According to DFT-PBEsol, monoclinic tricobalt tetraselenide(001) (t_film = 15.8 Å) has a DOS within ~0.2 eV of E_F of 0.831 states/eV per atom, a spin polarization near the Fermi level of -6.15 % and a maximum site-projected spin moment of 0.537 Bohr magnetons.